Calculated properties

1. (110) face of bare molybdenum, ordered monolayer of the phosphonic acid C8H19O3P (R-PO(OH)2 → RPO3H* + ½ H2, R = octyl), 4.77 molecules per nm², 1 per cell: r2SCAN+rVV10 on rev-vdW-DF2 geometries (remark: not checked against measurements) average reaction energy per adsorbate (uncoated surface and gas as reference, negative = favourable) -3.69 eV, work function of the bare surface 4.76 eV
2. (100) face of bare copper, ordered monolayer of the phosphonic acid C18H39O3P (R-PO(OH)2 → RPO3* + H2, R = octadecyl), 5.26 molecules per nm², 2 per cell: rev-vdW-DF2 (remark: not checked against measurements) average reaction energy per adsorbate (uncoated surface and gas as reference, negative = favourable) -1.79 eV, energy change per unit area on reaction of the gas with the uncoated surface (negative if energy is released) -9.4 eV/nm², work function of the bare surface 4.82 eV
3. (110) face of bare tungsten, ordered monolayer of the phosphonic acid C18H39O3P (R-PO(OH)2 → RPO3* + H2, R = octadecyl), 4.72 molecules per nm², 1 per cell: BEEF-vdW on rev-vdW-DF2 geometries (remark: not checked against measurements) average reaction energy per adsorbate (uncoated surface and gas as reference, negative = favourable) -4.17 eV, work function of the bare surface 5.07 eV
4. pristine α-Al2O3(0001), ordered monolayer of the phosphonic acid C11H25O3P (R-PO(OH)2 → RPO3H* + H*, R = undecyl, H* on a surface anion), 5.11 molecules per nm², 1 per cell: optB88-vdW on rev-vdW-DF2 geometries (remark: not checked against measurements; protons moved, so the layer isn't quite the equation's product; includes a rearrangement of the surface) average reaction energy per adsorbate (uncoated surface and gas as reference, negative = favourable) -4.77 eV
5. adsorbate-free monoclinic HfO2(001) surface, ordered monolayer of the thiol C4H10S (R-SH → RS* + H*, R = butyl, H* on a surface anion), 3.79 molecules per nm², 1 per cell: optB88-vdW on rev-vdW-DF2 geometries (remark: not checked against measurements) average reaction energy per adsorbate (uncoated surface and gas as reference, negative = favourable) -1.89 eV
6. clean TiN(100), ordered monolayer of the thiol C6H6S (R-SH → RS* + ½ H2, R = phenyl), 3.2 molecules per nm², 2 per cell: rev-vdW-DF2 (remark: not checked against measurements) average reaction energy per adsorbate (uncoated surface and gas as reference, negative = favourable) -1.66 eV, energy change per unit area on reaction of the gas with the uncoated surface (negative if energy is released) -5.3 eV/nm², work function of the bare surface 3.18 eV
7. adsorbate-free monoclinic WO3(001) surface, ordered monolayer of the phosphonic acid C12H27O3P (R-PO(OH)2 → RPO3H* + H*, R = dodecyl, H* on a surface anion), 1.84 molecules per nm², 1 per cell: BEEF-vdW on rev-vdW-DF2 geometries (remark: not checked against measurements; protons moved, so the layer isn't quite the equation's product) average reaction energy per adsorbate (uncoated surface and gas as reference, negative = favourable) -2.30 eV
8. (0001) face of bare cobalt, ordered monolayer of the sulfonic acid C8H18O3S (R-SO3H → RSO3* + ½ H2, R = octyl), 4.76 molecules per nm², 1 per cell: r2SCAN+rVV10 on rev-vdW-DF2 geometries (remark: not checked against measurements) average reaction energy per adsorbate (uncoated surface and gas as reference, negative = favourable) -2.02 eV, work function of the bare surface 5.11 eV